Calculated properties

## Ti6CrGa5 (space group Immm)
r²SCAN results
formation energy: -0.41 eV/atom

## NiPd3Se8 (space group C2/m)
r²SCAN results
remark: doubtful: it includes the strain energy of another functional's geometry
formation energy: -0.30 eV/atom